Calculated properties

compound  space group  system  theory  result
strontium cyanate  R3c  nitrogen on the oxygen site, 18b lattice site, (x, y, z) = (0.14, 0.43, 0.81), host decomposition phases as chemical reservoirs  r²SCAN with HSE06 band edges  ΔHf (EF = E_VBM + Eg/2) 1.45 eV
RbZn2(HPO4)(PO4)  P-1  H vacancy  r²SCAN with HSE06 band edges  (+/0) level relative to the valence band maximum 0.64 eV; (+/0) level's depth below the conduction band minimum 5.31 eV; (0/-) level relative to the valence band maximum 1.71 eV; (0/-) level's depth below the conduction band minimum 4.25 eV